LDA run on Ag2BrCl (P4/mmm) finished: atomic volume = 21.0 Å^3/atom